First-principles data

With rev-vdW-DF2, we obtain for the reaction HCOOH* → HCO* + OH* on Mo(110) precovered with 2.3 acac per nm² (1.75 nm² cell, acac: acetylacetonate) (remark: this method missed its lab check on clean surfaces' barriers; the layer rearranges into a higher form than its reference, and a lower one may exist; the layer rearranges into a lower form than its reference; the layer has a lower arrangement that the search missed) a transition-state energy relative to the separately adsorbed products of 2.06 eV.